Relaxed structures from a DFT study of Na on Sn's site in Zn2SnO4 (P4122)

They can include metastable forms and reference structures, such as a clean host or a free molecule. Learned potentials proposed many of the starting structures, and made any amorphous part.

A periodic cell (NaO64Sn15Zn32, charge -3), relaxed in r2SCAN with forces of up to 0.11 eV/Å left:
112
Lattice="6.133 6.133 -8.6148 6.133 -6.133 -8.6148 -6.133 6.133 -8.6148" pbc="T T T"
Zn 4.761 6.137 -23.707
O 6.058 4.555 -23.616
O 4.551 3.215 -21.632
O 4.56 6.074 -21.596
O 7.71 3.203 -21.45
Zn 6.13 4.758 -21.54
O 2.94 4.583 -19.469
O 6.203 4.583 -19.456
O 6.203 1.57 -19.388
Sn 7.562 3.071 -19.38
O 9.056 1.584 -19.307
O 2.934 7.702 -19.301
Zn 4.581 4.538 -18.285
O 7.708 0.082 -17.303
Zn 5.994 1.378 -17.277
O 1.402 3.009 -17.317
O 7.738 2.952 -17.329
O 1.558 6.202 -17.28
O 1.57 9.028 -17.318
O 10.689 0.081 -17.163
Zn 0.138 1.378 -17.186
Na 3.065 1.397 -17.23
Sn 9.199 1.454 -17.233
O 4.574 6.201 -17.186
Sn 3.066 7.557 -17.231
O 4.728 3.009 -17.146
Zn 1.551 4.539 -16.18
Zn 7.653 4.557 -16.144
Zn 4.658 0.037 -15.162
O 9.341 1.584 -15.158
O 3.198 7.702 -15.162
O -0.071 1.57 -15.076
O 6.095 1.569 -15.114
Sn 4.661 3.03 -15.134
Sn -1.43 3.071 -15.085
Zn -1.386 6.135 -15.075
Zn 4.757 6.118 -15.084
O -0.07 7.706 -15.128
Sn -1.451 9.205 -15.075
O 6.07 -1.583 -14.985
O 9.318 -1.575 -14.998
O 3.274 1.563 -14.982
O -0.071 4.583 -15.009
O 3.192 4.583 -14.996
O 6.061 4.566 -15
Zn 1.616 1.561 -14.037
Zn 7.675 1.56 -14.015
Zn 1.558 7.693 -13.995
O 4.53 -2.946 -13.012
O -1.578 3.203 -13.014
O 4.573 3.24 -13.002
O -1.565 6.071 -12.989
O 4.553 6.09 -12.985
Sn 3.068 -1.434 -12.925
Zn 6.138 -1.382 -12.923
Sn 9.19 -1.436 -12.916
O 1.564 -0.063 -12.861
O 4.575 -0.086 -12.95
O 7.713 -0.042 -12.865
Sn 3.075 4.698 -12.935
Zn 0.002 4.758 -12.926
Zn 6.127 4.75 -12.929
O 1.573 6.075 -12.869
O 7.692 -2.893 -12.847
O 1.581 3.215 -12.833
O 7.735 3.188 -12.838
Zn -1.56 1.56 -11.856
Zn 4.584 1.573 -11.904
Zn -1.618 7.694 -11.811
O 2.934 -1.575 -10.852
O 6.203 -1.566 -10.852
O -3.173 4.507 -10.872
O 2.946 4.558 -10.853
O 6.195 4.55 -10.866
O -3.275 7.696 -10.865
Zn 1.385 0.002 -10.776
Zn 7.507 -0.015 -10.767
Sn 1.45 3.072 -10.776
Sn 7.572 3.069 -10.772
O 0.073 4.555 -10.85
Zn 1.37 6.138 -10.758
O 6.17 -4.565 -10.736
Sn 7.602 -3.103 -10.715
O 0.069 1.573 -10.723
O 2.938 1.582 -10.686
O 6.19 1.567 -10.728
Zn 4.612 -1.576 -9.707
Zn -1.552 4.603 -9.671
Zn 4.625 4.625 -9.695
O 1.568 0.067 -8.667
O 1.578 2.941 -8.702
O -4.724 6.053 -8.724
O 4.563 0.067 -8.569
Zn -0.002 1.386 -8.613
Sn 3.066 1.444 -8.618
Zn 6.133 1.386 -8.623
O 4.527 -3.181 -8.521
O -1.57 2.896 -8.532
O 4.553 2.941 -8.533
O -1.41 6.054 -8.511
Zn -4.582 4.602 -7.564
Zn 1.507 4.625 -7.542
O -0.058 1.567 -6.507
O 3.195 1.582 -6.549
Sn -1.44 3.068 -6.463
O 3.198 -1.576 -6.383
O -2.96 4.507 -6.363
Zn 1.548 1.573 -5.331
Sn 3.064 -1.433 -4.311
O 1.557 -0.085 -4.284
Zn -1.542 1.559 -3.221
Zn 1.472 0.037 -2.073

A periodic cell (NaO64Sn15Zn32, charge -1), relaxed in r2SCAN with forces of up to 0.11 eV/Å left:
112
Lattice="6.133 6.133 -8.6148 6.133 -6.133 -8.6148 -6.133 6.133 -8.6148" pbc="T T T"
Zn 4.786 6.148 -23.716
O 4.572 3.227 -21.652
O 4.584 6.082 -21.628
Zn 6.142 4.753 -21.55
O 7.707 3.187 -21.434
Zn 4.57 7.68 -20.473
O 2.881 1.6 -19.472
O 2.95 4.587 -19.496
O 6.205 4.577 -19.459
Sn 7.562 3.07 -19.38
O 6.166 1.573 -19.292
O 9.057 1.575 -19.291
O 2.932 7.688 -19.307
Zn 4.59 4.56 -18.301
O 1.358 3.055 -17.361
O 7.632 0.114 -17.268
O 7.748 2.962 -17.314
O 1.551 6.182 -17.298
O 1.576 8.998 -17.332
O 10.763 0.114 -17.194
Sn 9.197 1.434 -17.231
Zn 6.138 1.606 -17.195
Na 3.065 1.726 -17.23
O 4.58 6.181 -17.165
Sn 3.066 7.519 -17.23
O 4.772 3.055 -17.1
Zn 1.54 4.561 -16.162
Zn 7.641 4.594 -16.138
Zn 1.601 10.567 -16.091
O 6.027 1.509 -15.163
O -0.036 1.573 -15.169
O 9.34 1.575 -15.171
O 3.198 7.687 -15.154
O 5.97 -1.499 -15.1
Zn 4.519 0.042 -15.13
Sn -1.431 3.071 -15.081
Sn 4.656 3.059 -15.072
Zn -1.37 6.144 -15.074
Zn 4.761 6.118 -15.062
O -0.055 7.715 -15.134
Sn -1.438 9.209 -15.093
O -0.046 10.702 -15.064
O 9.338 -1.558 -15.027
O 3.249 1.6 -14.989
O -0.074 4.578 -15.003
O 3.18 4.587 -14.968
O 6.067 4.564 -14.964
Zn 1.598 1.559 -14.006
Zn 7.646 1.552 -14.044
Zn 1.56 7.68 -13.989
O 4.576 -2.953 -12.976
Zn 6.138 -1.349 -12.972
O -1.578 3.187 -13.027
O 4.572 3.259 -12.956
O -1.572 6.058 -12.989
O 7.691 -2.873 -12.89
Sn 3.083 -1.453 -12.868
Sn 9.209 -1.417 -12.944
O 1.57 -0.076 -12.858
O 4.562 -0.076 -12.949
O 7.71 -0.043 -12.899
O 7.688 3.18 -12.871
Sn 3.056 4.716 -12.906
Zn -0.012 4.753 -12.912
Zn 6.124 4.784 -12.876
O 4.553 6.09 -12.949
O 1.558 3.228 -12.809
O 1.546 6.082 -12.834
Zn 4.563 1.567 -11.881
Zn -1.601 7.692 -11.841
O 6.195 -1.569 -10.885
O -3.175 4.465 -10.949
Sn 7.606 -3.075 -10.774
O 2.932 -1.582 -10.821
Zn 1.367 0.012 -10.774
Zn 7.501 -0.015 -10.785
Sn 7.572 3.05 -10.798
Sn 1.434 3.076 -10.753
O 0.043 4.569 -10.782
O 2.924 4.575 -10.822
O 6.236 -4.626 -10.684
O 0.052 1.581 -10.713
O 2.921 1.586 -10.681
O 6.184 1.57 -10.737
O 6.292 4.633 -10.748
Zn 1.344 6.148 -10.746
Zn -4.522 6.174 -10.717
Zn -1.604 4.434 -9.755
Zn 4.622 -1.54 -9.709
Zn 4.618 4.607 -9.703
Zn 6.126 -4.528 -8.652
O 1.56 0.074 -8.667
O 1.576 2.945 -8.686
O -3.826 5.817 -8.67
O 4.569 0.074 -8.566
Zn -0.007 1.38 -8.602
Sn 3.065 1.442 -8.616
Zn 6.136 1.381 -8.63
O -2.311 5.816 -8.561
O 4.515 -3.172 -8.533
O -1.578 2.865 -8.515
O 4.554 2.945 -8.546
Zn 1.511 4.607 -7.529
O 3.209 1.585 -6.551
O -0.053 1.571 -6.494
O 3.198 -1.583 -6.412
Sn -1.443 3.049 -6.435
O -2.961 4.464 -6.283
Zn 1.568 1.568 -5.351
Sn 3.047 -1.453 -4.365
O 1.568 -0.076 -4.284
Zn -1.515 1.552 -3.188

A periodic cell (NaO64Sn15Zn32, charge +1), relaxed in r2SCAN with forces of up to 0.56 eV/Å left:
112
Lattice="6.133 6.133 -8.6148 6.133 -6.133 -8.6148 -6.133 6.133 -8.6148" pbc="T T T"
Zn 4.657 6.097 -23.677
O 4.521 3.196 -21.633
O 4.557 6.067 -21.602
O 7.717 3.183 -21.469
Zn 6.118 4.754 -21.519
Zn 4.584 7.68 -20.462
O 6.199 4.549 -19.466
O 2.94 4.552 -19.499
O 6.182 1.535 -19.371
Sn 7.551 3.035 -19.393
O 9.063 1.556 -19.291
O 2.93 7.73 -19.316
Zn 4.596 4.512 -18.291
O 1.718 3.366 -17.36
Na 3.206 1.242 -17.343
Zn 6.04 1.362 -17.261
O 7.702 2.918 -17.332
O 1.549 6.249 -17.31
Sn 3.102 7.546 -17.265
O 1.6 9.05 -17.319
O 10.69 0.045 -17.171
Sn 9.141 1.43 -17.217
O 4.675 2.929 -17.174
O 4.57 6.161 -17.189
O 1.424 2.238 -16.555
Zn 7.665 4.547 -16.158
Zn 1.557 4.846 -15.98
Zn 1.532 10.172 -15.785
O 9.305 1.562 -15.161
Sn 4.658 3.022 -15.155
O 3.176 7.707 -15.178
Zn 4.728 -0.008 -15.114
O 3.292 1.441 -15.054
O 6.079 1.549 -15.123
Sn -1.452 3.035 -15.059
Zn -1.391 6.118 -15.09
Zn 4.775 6.096 -15.088
O -0.044 7.713 -15.137
Sn -1.486 9.162 -15.069
O 6.048 -1.565 -14.994
O 9.318 -1.573 -15.018
O -0.159 1.452 -15.026
O -0.081 4.548 -15
O 6.054 4.53 -15.043
O 3.213 4.566 -14.976
O -0.108 10.675 -15.012
Zn 1.595 1.521 -14.04
Zn 7.654 1.562 -13.99
Zn 1.557 7.64 -13.961
O 4.567 -2.957 -12.998
O 4.589 -0.088 -13.003
O -1.586 3.187 -13.002
O 4.592 3.203 -13.028
Zn 6.132 4.688 -12.987
O -1.563 6.06 -13.002
O 4.59 6.059 -12.961
O 7.676 -2.911 -12.908
Sn 3.083 -1.46 -12.891
Zn 6.14 -1.405 -12.917
Sn 9.189 -1.424 -12.939
O 1.577 -0.098 -12.878
O 7.691 -0.058 -12.862
O 1.602 3.173 -12.863
Zn 0.005 4.732 -12.919
Sn 3.1 4.667 -12.91
O 1.586 6.031 -12.869
O 7.71 3.213 -12.828
Zn 4.585 1.56 -11.89
Zn -1.607 7.669 -11.837
Zn 4.55 7.667 -11.845
O 0.073 4.52 -10.866
O 2.947 4.524 -10.85
O -3.204 4.598 -10.852
O -3.327 7.637 -10.855
Sn 7.634 -3.095 -10.841
O 2.941 -1.613 -10.843
O 6.219 -1.606 -10.837
Zn 1.38 -0.028 -10.777
Zn 7.502 0.009 -10.784
Sn 1.451 3.03 -10.797
Sn 7.586 3.098 -10.766
Zn 1.359 6.102 -10.771
O 6.2 -4.559 -10.651
O 0.07 1.537 -10.73
O 2.945 1.547 -10.706
O 6.197 1.604 -10.735
O 6.268 4.659 -10.747
Zn 4.594 -1.579 -9.696
Zn -1.512 4.528 -9.689
Zn 4.583 4.546 -9.704
Zn 5.949 -4.745 -8.697
O 1.572 0.034 -8.682
O 1.583 2.907 -8.719
O 1.549 6.18 -8.694
O 4.58 0.041 -8.571
Zn 0.008 1.347 -8.633
Sn 3.068 1.406 -8.642
Zn 6.111 1.396 -8.648
O 4.555 -3.231 -8.518
O -1.559 2.882 -8.528
O 4.559 2.912 -8.533
O -1.343 5.971 -8.471
Zn 1.501 4.568 -7.576
O 3.199 1.544 -6.57
O -0.061 1.542 -6.532
Sn -1.428 3.027 -6.456
O 3.208 -1.611 -6.398
O -2.939 4.493 -6.351
Zn 1.558 1.551 -5.431
O 1.548 -0.104 -4.377
Sn 3.08 -1.449 -4.332
Zn 1.416 0.075 -2.381

A periodic cell (NaO64Sn15Zn32, charge +3), relaxed in r2SCAN with forces of up to 0.61 eV/Å left:
112
Lattice="6.133 6.133 -8.6148 6.133 -6.133 -8.6148 -6.133 6.133 -8.6148" pbc="T T T"
Zn 4.716 6.114 -23.714
O 6.086 4.571 -23.642
O 4.568 3.212 -21.646
Zn 6.123 4.714 -21.558
O 4.565 6.058 -21.633
O 7.702 3.183 -21.473
Zn 4.581 7.642 -20.498
O 2.95 4.548 -19.487
O 6.217 4.58 -19.482
Sn 7.598 3.082 -19.421
O 6.174 1.577 -19.292
O 9.063 1.572 -19.32
O 2.957 7.695 -19.311
Zn 4.611 4.552 -18.337
Na 3.18 1.459 -17.427
O 7.642 0.149 -17.278
Sn 9.241 1.461 -17.263
O 1.471 2.94 -17.326
O 7.774 2.991 -17.345
O 1.545 6.155 -17.316
O 1.586 9.004 -17.333
O 10.748 0.089 -17.183
Zn 0.133 1.399 -17.207
Zn 6.233 1.641 -17.214
O 4.595 6.157 -17.181
Sn 3.06 7.491 -17.233
O 4.748 2.968 -17.144
Zn 1.516 4.522 -16.198
Zn 1.558 10.686 -16.188
O 3.126 0.545 -15.443
O 6.045 1.592 -15.163
O 9.322 1.586 -15.186
O 3.236 7.635 -15.167
O -0.049 7.688 -15.159
O -0.102 1.542 -15.146
Sn -1.453 3.079 -15.101
Sn 4.723 3.173 -15.144
Zn -1.373 6.134 -15.091
Zn 4.765 6.151 -15.076
Sn -1.417 9.2 -15.098
O 9.35 -1.56 -15.027
O 2.988 1.862 -14.971
O -0.061 4.559 -15.013
O 3.199 4.582 -15.01
O 6.128 4.628 -14.997
Zn 4.981 -0.007 -14.927
Zn 7.723 1.556 -13.995
Zn 1.568 7.686 -14.029
Zn 1.313 1.58 -13.829
O 4.588 -2.941 -13.017
Sn 3.054 -1.464 -12.966
O 4.572 -0.088 -12.982
O -1.574 3.191 -13.015
O 4.585 3.227 -13.047
Zn 0.021 4.766 -12.952
O -1.551 6.06 -12.997
O 4.595 6.075 -12.983
O 7.679 -2.905 -12.867
Zn 6.128 -1.471 -12.868
Sn 9.186 -1.448 -12.945
O 1.549 -0.081 -12.862
O 7.671 -0.074 -12.897
O 7.703 3.201 -12.853
Sn 3.075 4.728 -12.936
Zn 6.139 4.733 -12.919
O 1.571 6.095 -12.853
O 1.564 3.254 -12.818
Zn 4.581 1.562 -11.873
Zn -1.563 7.687 -11.872
O -3.274 7.65 -10.952
O 2.951 -1.571 -10.897
O -3.17 4.505 -10.884
O 2.963 4.587 -10.855
Sn 7.609 -3.1 -10.752
O 6.213 -1.593 -10.835
Zn 1.411 0.007 -10.789
Zn 7.514 -0.031 -10.792
Sn 7.582 3.031 -10.782
Sn 1.492 3.081 -10.761
O 0.099 4.583 -10.821
O 6.266 4.609 -10.827
Zn 1.394 6.165 -10.771
O 6.195 -4.601 -10.694
O 0.068 1.61 -10.737
O 2.95 1.582 -10.711
O 6.195 1.551 -10.739
Zn -1.521 4.038 -10.03
Zn 4.596 -1.56 -9.714
Zn 4.628 4.604 -9.699
O -4.591 6.064 -8.778
O 1.583 0.078 -8.715
O 1.602 2.942 -8.709
O 4.578 0.063 -8.574
Zn 0.018 1.353 -8.637
Sn 3.087 1.448 -8.63
Zn 6.14 1.379 -8.634
O 4.58 2.939 -8.555
O 4.568 -3.191 -8.542
O -1.562 2.841 -8.547
Zn 1.586 -1.509 -7.564
Zn 1.585 4.601 -7.588
O 3.221 1.581 -6.556
O -0.019 1.552 -6.533
Sn -1.419 3.01 -6.469
O -0.075 4.554 -6.503
O 3.206 -1.552 -6.395
O -2.97 4.35 -6.389
Zn 1.587 1.56 -5.367
Sn 3.073 -1.447 -4.344
O 1.557 -0.078 -4.223
Zn -1.53 1.552 -3.222
Zn 1.483 0.022 -2.145

A periodic cell (NaO64Sn15Zn32, charge -2, atomic moments summing to 0.9 μB), relaxed in r2SCAN with forces of up to 0.21 eV/Å left:
112
Lattice="6.133 6.133 -8.6148 6.133 -6.133 -8.6148 -6.133 6.133 -8.6148" pbc="T T T"
Zn 4.756 6.139 -23.693
O 6.058 4.56 -23.625
O 4.553 3.212 -21.63
O 4.561 6.073 -21.594
O 7.708 3.2 -21.455
Zn 6.129 4.757 -21.538
Zn 4.574 7.689 -20.464
O 2.942 4.574 -19.466
O 6.204 4.577 -19.456
O 6.195 1.562 -19.366
Sn 7.565 3.066 -19.387
O 9.054 1.573 -19.299
O 2.932 7.708 -19.298
Zn 4.586 4.545 -18.284
O 7.681 0.082 -17.289
Zn 6.025 1.414 -17.258
O 7.728 2.938 -17.325
O 1.39 3.008 -17.323
O 1.558 6.203 -17.284
O 1.573 9.042 -17.319
O 10.715 0.083 -17.176
Zn 0.104 1.416 -17.207
Na 3.065 1.463 -17.23
Sn 9.198 1.451 -17.233
O 4.573 6.202 -17.182
Sn 3.066 7.556 -17.232
O 4.705 -0.058 -17.141
O 4.74 3.008 -17.141
Zn 1.547 4.545 -16.181
Zn 1.54 10.715 -16.162
Zn 7.654 4.561 -16.142
O 9.343 1.573 -15.166
O 3.201 7.708 -15.166
Zn 4.66 0.044 -15.126
O -0.063 1.562 -15.099
O 6.096 1.564 -15.125
Sn 4.662 3.036 -15.122
Sn -1.433 3.066 -15.078
Zn -1.385 6.134 -15.076
Zn 4.759 6.12 -15.082
O -0.068 7.706 -15.132
Sn -1.452 9.2 -15.073
O 6.054 -1.567 -15.003
O 9.327 -1.571 -15
O 3.279 1.557 -14.994
O -0.072 4.577 -15.01
O 3.19 4.576 -14.999
O 6.062 4.563 -14.997
Zn 1.619 1.56 -14.033
Zn 7.677 1.556 -14.011
Zn 1.559 7.69 -14.001
O 4.53 -2.944 -13.012
O 4.573 -0.087 -12.953
O -1.576 3.2 -13.01
O 4.575 3.238 -12.999
O -1.565 6.067 -12.986
O 4.552 6.088 -12.985
O 7.69 -2.895 -12.85
Sn 3.071 -1.437 -12.921
Zn 6.139 -1.386 -12.927
Sn 9.188 -1.438 -12.913
O 1.564 -0.065 -12.864
O 7.713 -0.046 -12.866
Sn 3.077 4.695 -12.938
Zn 6.125 4.746 -12.925
Zn 0.004 4.757 -12.927
O 1.572 6.073 -12.871
O 1.579 3.213 -12.834
O 7.735 3.189 -12.838
Zn 4.581 1.569 -11.897
Zn -1.619 7.691 -11.815
O 6.202 -1.57 -10.855
O -3.176 4.523 -10.859
O 2.939 4.562 -10.851
O -3.281 7.686 -10.853
O 2.931 -1.582 -10.849
Zn 1.384 0.001 -10.775
Zn 7.505 -0.014 -10.769
Sn 1.452 3.067 -10.777
Sn 7.568 3.068 -10.778
O 0.074 4.559 -10.84
O 6.213 4.568 -10.848
Zn 1.376 6.139 -10.772
O 6.169 -4.569 -10.726
Sn 7.6 -3.098 -10.727
O 0.068 1.573 -10.719
O 2.937 1.58 -10.685
O 6.188 1.57 -10.725
Zn 4.611 -1.572 -9.709
Zn -1.54 4.581 -9.689
Zn 4.616 4.602 -9.707
O 1.567 0.062 -8.668
O 1.58 2.94 -8.703
O -4.71 6.077 -8.71
O 4.565 0.061 -8.567
Zn -0.001 1.384 -8.612
Sn 3.066 1.437 -8.618
Zn 6.132 1.385 -8.623
O 4.537 -3.195 -8.525
O -1.573 2.909 -8.531
O 4.553 2.94 -8.532
Zn 1.518 4.602 -7.528
O 3.196 1.579 -6.55
O -0.056 1.57 -6.51
Sn -1.437 3.068 -6.456
O 3.2 -1.583 -6.386
O -2.957 4.523 -6.376
Zn 1.551 1.569 -5.339
Sn 3.061 -1.438 -4.314
O 1.559 -0.086 -4.279
Zn -1.545 1.556 -3.225
Zn 1.472 0.043 -2.109

A periodic cell (NaO64Sn15Zn32, atomic moments summing to 0.9 μB), relaxed in r2SCAN with forces of up to 0.17 eV/Å left:
112
Lattice="6.133 6.133 -8.6148 6.133 -6.133 -8.6148 -6.133 6.133 -8.6148" pbc="T T T"
Zn 4.782 6.156 -23.715
O 4.562 3.224 -21.641
O 4.582 6.079 -21.628
Zn 6.135 4.757 -21.537
O 7.707 3.19 -21.444
Zn 4.578 7.672 -20.48
O 2.951 4.575 -19.481
O 6.2 4.583 -19.46
Sn 7.552 3.071 -19.382
O 6.15 1.571 -19.287
O 9.044 1.577 -19.297
O 2.937 7.71 -19.306
Zn 4.598 4.556 -18.295
O 1.346 3.045 -17.361
O 7.628 0.118 -17.268
O 7.758 2.966 -17.315
O 1.546 6.179 -17.3
O 1.587 8.992 -17.33
O 10.766 0.118 -17.194
Sn 9.197 1.428 -17.231
Zn 6.169 1.633 -17.18
Na 3.063 1.729 -17.23
O 4.584 6.179 -17.161
Sn 3.066 7.501 -17.231
O 4.782 3.045 -17.1
Zn 1.533 4.556 -16.167
Zn 7.653 4.598 -16.143
Zn 1.589 10.409 -15.998
O -0.02 1.571 -15.176
O 9.352 1.576 -15.165
O 3.194 7.709 -15.155
O 5.962 -1.472 -15.106
O 6.057 1.534 -15.144
Sn -1.421 3.071 -15.08
Sn 4.668 3.071 -15.076
Zn -1.368 6.147 -15.078
Zn 4.768 6.124 -15.061
O -0.053 7.724 -15.136
Sn -1.446 9.213 -15.09
O -0.049 10.708 -15.056
O 9.331 -1.557 -15.018
Zn 4.618 0.086 -14.95
O 3.294 1.557 -14.995
O -0.07 4.584 -15.002
O 3.178 4.573 -14.98
O 6.072 4.57 -14.972
O 3.19 -1.617 -14.909
Zn 1.612 1.558 -14.016
Zn 7.679 1.556 -14.023
Zn 1.551 7.671 -13.982
O 4.566 -2.94 -12.99
O -1.578 3.19 -13.018
O 4.578 3.255 -12.965
O -1.57 6.065 -12.987
O 4.56 6.088 -12.959
O 7.685 -2.877 -12.882
Sn 3.07 -1.448 -12.855
Zn 6.141 -1.373 -12.938
Sn 9.201 -1.418 -12.936
O 1.567 -0.067 -12.861
O 4.573 -0.079 -12.9
O 7.703 -0.046 -12.888
O 7.696 3.193 -12.858
Sn 3.063 4.715 -12.91
Zn -0.004 4.757 -12.926
Zn 6.123 4.761 -12.908
O 1.567 3.225 -12.821
O 1.549 6.079 -12.834
Zn 4.562 1.587 -11.859
Zn -1.615 7.691 -11.831
O 6.191 -1.563 -10.874
O -3.194 4.517 -10.937
O -3.297 7.69 -10.852
Sn 7.596 -3.062 -10.771
O 2.924 -1.584 -10.816
Zn 1.365 0.015 -10.77
Zn 7.496 -0.009 -10.785
Sn 1.442 3.079 -10.757
Sn 7.567 3.062 -10.787
O 0.046 4.575 -10.79
O 2.931 4.576 -10.829
O 6.206 -4.599 -10.705
O 0.051 1.591 -10.711
O 2.922 1.589 -10.683
O 6.186 1.582 -10.729
O 6.301 4.66 -10.74
Zn 1.348 6.157 -10.747
Zn -1.592 4.277 -9.849
Zn 4.61 -1.535 -9.703
Zn 4.611 4.613 -9.697
Zn 6.092 -4.501 -8.669
O 1.563 0.076 -8.668
O 1.576 2.949 -8.687
O 4.567 0.075 -8.564
Zn 0.003 1.372 -8.602
Sn 3.065 1.446 -8.616
Zn 6.128 1.372 -8.63
O -3.751 5.747 -8.62
O -2.385 5.747 -8.611
O 4.504 -3.167 -8.532
O -1.588 2.86 -8.517
O 4.555 2.949 -8.546
Zn 1.518 4.614 -7.535
O -0.055 1.583 -6.503
O 3.208 1.589 -6.549
O 3.206 -1.585 -6.416
Sn -1.437 3.062 -6.446
Zn 1.57 1.587 -5.372
Sn 3.06 -1.449 -4.376
O 1.558 -0.079 -4.331
Zn -1.552 1.557 -3.21
Zn 1.511 0.086 -2.283

A periodic cell (NaO64Sn15Zn32, charge +2, atomic moments summing to 0.9 μB), relaxed in r2SCAN with forces of up to 0.18 eV/Å left:
112
Lattice="6.133 6.133 -8.6148 6.133 -6.133 -8.6148 -6.133 6.133 -8.6148" pbc="T T T"
Zn 4.672 6.102 -23.681
O 4.519 3.195 -21.627
O 4.559 6.073 -21.605
O 7.711 3.177 -21.464
Zn 6.11 4.753 -21.517
Zn 4.582 7.678 -20.466
O 2.938 4.542 -19.499
O 6.189 4.543 -19.461
Sn 7.549 3.043 -19.393
O 6.159 1.528 -19.319
O 9.051 1.558 -19.296
O 2.926 7.727 -19.32
Zn 4.593 4.507 -18.293
O 1.714 3.355 -17.355
O 7.657 0.072 -17.304
Na 3.184 1.179 -17.316
O 7.699 2.921 -17.327
O 1.542 6.242 -17.318
Sn 3.093 7.532 -17.268
O 1.602 9.047 -17.32
O 10.672 0.032 -17.18
Zn 6.074 1.411 -17.243
Sn 9.143 1.433 -17.218
O 4.674 2.895 -17.17
O 4.563 6.146 -17.183
O 1.415 2.253 -16.603
Zn 7.669 4.559 -16.157
Zn 1.558 4.876 -15.964
Zn 1.524 10.183 -15.8
O 6.08 1.535 -15.156
O 9.31 1.565 -15.158
O 3.172 7.707 -15.181
O 6.014 -1.533 -15.053
Zn 4.696 0.003 -15.065
O -0.133 1.476 -15.067
Sn -1.45 3.045 -15.064
Sn 4.65 3.027 -15.135
Zn -1.393 6.126 -15.088
Zn 4.78 6.098 -15.089
O -0.05 7.714 -15.142
Sn -1.484 9.167 -15.07
O 3.309 1.465 -15.011
O 6.053 4.522 -15.04
O -0.078 4.557 -15.002
O 3.211 4.567 -14.974
O -0.107 10.681 -15.013
Zn 1.596 1.528 -14.018
Zn 7.667 1.562 -13.995
Zn 1.548 7.647 -13.97
O 4.568 -2.949 -13.009
O 4.589 -0.093 -12.989
O -1.583 3.189 -13.004
O 4.599 3.213 -13.015
Zn 6.134 4.689 -12.981
O -1.561 6.067 -12.994
O 4.591 6.064 -12.968
O 7.664 -2.899 -12.934
Sn 3.071 -1.458 -12.887
Zn 6.132 -1.403 -12.922
Sn 9.192 -1.417 -12.95
O 1.566 -0.097 -12.874
O 7.68 -0.06 -12.875
O 1.603 3.187 -12.859
Zn 0 4.731 -12.92
Sn 3.097 4.682 -12.906
O 1.576 6.047 -12.861
O 7.71 3.214 -12.832
Zn 4.58 1.559 -11.878
Zn 4.541 7.672 -11.855
Zn -1.617 7.674 -11.837
Sn 7.621 -3.098 -10.873
O 0.076 4.529 -10.863
O 2.935 -1.612 -10.84
O 6.215 -1.605 -10.841
Zn 1.37 -0.025 -10.776
Zn 7.495 0.01 -10.792
Sn 1.444 3.028 -10.792
Sn 7.578 3.094 -10.765
O 2.935 4.54 -10.842
O -3.199 4.599 -10.842
Zn 1.37 6.102 -10.775
O -3.335 7.635 -10.835
O 6.196 -4.563 -10.668
O 0.061 1.54 -10.726
O 2.94 1.549 -10.709
O 6.193 1.6 -10.734
O 6.267 4.661 -10.75
Zn 4.59 -1.567 -9.701
Zn -1.513 4.458 -9.726
Zn 4.583 4.537 -9.707
Zn 5.921 -4.756 -8.725
O 1.565 0.035 -8.683
O 1.578 2.911 -8.715
O 4.575 0.042 -8.57
Zn 0.002 1.339 -8.633
Sn 3.061 1.407 -8.642
Zn 6.103 1.395 -8.649
O 4.556 -3.228 -8.529
O -1.57 2.872 -8.536
O 4.554 2.912 -8.534
O -1.316 5.928 -8.462
Zn 1.518 4.571 -7.591
O 3.197 1.547 -6.568
O -0.068 1.551 -6.533
Sn -1.443 3.028 -6.466
O 3.206 -1.606 -6.399
O -2.946 4.513 -6.356
O 3.178 4.558 -6.412
Zn 1.557 1.549 -5.441
O 1.544 -0.104 -4.377
Sn 3.083 -1.446 -4.332
Zn 1.408 0.073 -2.387
